Calculated properties

Compound; Case; Theory; Remark; Result
amorphous InGaZnO4 of low density (5.24 g/cm³); O atom (neighbours Zn at 1.91 Å (which has 4 O), In at 2.10 Å (5 O), Zn at 2.10 Å (4 O), In at 2.22 Å (5 O)), defect-free, quenched sample 4, 1 eV broadening, energy scale calibrated to ZnO's measured peak; LAK with a full core hole on r2SCAN geometries; "not checked against measurements; a learned potential made the glass"; "peak cross-section of the O K-edge absorption (1st of 3 peaks) 1.00 Mb; peak cross-section of the O K-edge absorption (2nd of 3 peaks) 0.83 Mb; peak cross-section of the O K-edge absorption (3rd of 3 peaks) 0.41 Mb"
α-SiO2(0001) (quartz, bare siloxane termination + 1.4 adsorbed HBr per nm²); removal of one surface atom as H2O(g), surface area of 1.44 nm² per cell; HSE06//r2SCAN+rVV10; "not checked against measurements; a rebuilt layer, which a real surface needn't reach; an upper bound"; removal energy (at the easiest site found, with any ligands taken from the surface) 5.17 eV
reaction Ru(CH3C(CH)CHC(CH2)CH3)(EtCp)* → Ru(EtCp)* + CH3C(CH)CHC(CH2)CH3* on Ru(0001); -; optB88-vdW//rev-vdW-DF2; this method puts whole depositions too far uphill; reaction energy (each species adsorbed separately) -0.29 eV